V2CN in R-3m was studied in r²SCAN, where its compression modulus equals 289 GPa.
Ni₂SrGe in R-3m was studied in r²SCAN, where its D_calc equals 6.06 g cm⁻³, its formation energy with respect to competing phases equals 1 meV per atom, its cohesive energy equals 4.16 eV/atom and its N(E_F) equals 0.55 per eV per atom.
Within r²SCAN with independent particles and G0W0's gap, where absorption reaches 1 per μm, Ta₄Sn₄SrO₁₅ in P-3m1 (gap: G0W0, wavelength: 285, thickness: 500) (remark: 0.42 eV above the gap) is found to have an E(α = 1 μm⁻¹) of 3.92 eV.
Re₂PrB₂ in Fddd was studied in PBEsol, at 300 K with vibrations, where its V(300 K) from PBEsol including phonons equals 15.40 Å³ per atom.